CuHg2InSe4 [I-42m] | BLYP+D3(BJ) | lowest optical phonon frequency at Γ (imaginary shown as negative): 17.05 cm⁻¹